1. thermal ALD of NiSi on Ni/Si-terminated NiSi(010) (axes b < a < c) from NiCp2, then SiCl4, then H2, doses: 10 Pa for 2 s then 100 Pa for 10 s then 100 Pa for 10 s, with 5 s purges: a mean-field microkinetic model on optB88-vdW//rev-vdW-DF2 (worse than guessing on published processes) (remark: this model missed its lab check; growth from the precursor alone may be false; the model has no sink for the precursor's carbon, so any that stays limits growth; saturation is unsure, as dense layers rebuild the surface; self-limited growth, off the film's composition, with solid C favoured) net GPC (Ni, 200 °C) 0.94 atoms/nm², net GPC (Si, 200 °C) 0.00 atoms/nm²